DFT results

| Crystal | Symmetry | Method | Remark | Result |
|---|---|---|---|---|
| tetragonal FeLaB | P4/nmm, No. 129 | r2SCAN meta-GGA | - | largest atomic moment 1.84 μB; magnetisation 0.00 T; size of the spin polarisation at Fermi level 0.00 %; lead of parallel spins over the best other order -16 meV per magnetic atom |
| Sr17ScCu18P18 | P-3m1 | r2SCAN meta-GGA | the magnetic order is undecided | largest atomic moment 0.10 μB; magnetisation 0.00 T; size of the spin polarisation at Fermi level 19 %; lead of parallel spins over the best other order -5 meV per magnetic atom |
| cubic CuAg26F27 | Fm-3m, No. 225 | r2SCAN meta-GGA | the magnetic order is undecided | largest atomic moment 0.68 μB; magnetisation 0.01 T; size of the spin polarisation at Fermi level 85 % |
| monoclinic NiZnSi2O6 | C2/c, No. 15 | r2SCANh | the magnetic order is undecided | largest atomic moment 1.72 μB; magnetisation 0.00 T; lead of parallel spins over the best other order -1 meV per magnetic atom |